DFT results

- pristine tungsten (110) surface, one impact of a neutral 15 eV Ar atom, incident along the normal, aimed at a point 0.1 Å from the middle of the widest gap between the top atoms, on a line that passes 1.57 Å from W at the top and 1.73 Å from W at the top, slab at 0 K, depths below the host's highest atom, negative above it: r2SCAN molecular dynamics (remark: one trajectory, not a mean) kinetic energy of the projectile (at 52.1 fs) 0.31 eV, kinetic energy of the projectile (at 70.2 fs) 5.10 eV, kinetic energy of the projectile (at 82.6 fs) 6.39 eV, kinetic energy of the projectile (at 94.1 fs) 6.74 eV, kinetic energy of the projectile (at 105.5 fs) 6.80 eV
- bare monoclinic HfO2(-111), one impact of a neutral 5 eV F atom, incident along the normal, aimed at a point 0.1 Å from the highest Hf atom, on a line that passes 1.69 Å from O at the top and 0.10 Å from Hf 0.9 Å below the top, slab at 0 K, depths below the host's highest atom, negative above it: r2SCAN molecular dynamics (remark: the total energy wasn't well conserved; one trajectory, not a mean) kinetic energy of the projectile (at 1.2 fs) 5.18 eV, kinetic energy of the projectile (at 9.9 fs) 5.33 eV, kinetic energy of the projectile (at 18.3 fs) 5.86 eV, kinetic energy of the projectile (at 26.2 fs) 6.64 eV, kinetic energy of the projectile (at 34.9 fs) 0.37 eV, kinetic energy of the projectile (at 38.9 fs) 1.87 eV
- graphite (0001), one impact of a neutral 14 eV Ar atom, incident at 60° from the normal, on a line that passes 1.38 Å from C at the top and 1.31 Å from C at the top, slab at 0 K, depths below the host's highest atom, negative above it: r2SCAN molecular dynamics (remark: one trajectory, not a mean) kinetic energy of the projectile (at 43.9 fs) 10.39 eV, kinetic energy of the projectile (at 51.4 fs) 9.78 eV, kinetic energy of the projectile (at 70.5 fs) 9.33 eV, kinetic energy of the projectile (at 89.8 fs) 9.51 eV, kinetic energy of the projectile (at 118.5 fs) 9.52 eV, kinetic energy of the projectile (at 137.7 fs) 9.51 eV
- pristine platinum (111) surface, one impact of a neutral 6.8 eV Xe atom, incident at 45° from the normal, on a line that passes 0.89 Å from Pt at the top and 1.11 Å from Pt at the top, slab at 0 K, depths below the host's highest atom, negative above it: r2SCAN molecular dynamics (remark: one trajectory, not a mean) kinetic energy of the projectile (at 1.3 fs) 6.86 eV, kinetic energy of the projectile (at 24 fs) 6.90 eV, kinetic energy of the projectile (at 44.4 fs) 6.92 eV, kinetic energy of the projectile (at 64.8 fs) 6.80 eV, kinetic energy of the projectile (at 85.6 fs) 6.35 eV, kinetic energy of the projectile (at 107.9 fs) 4.39 eV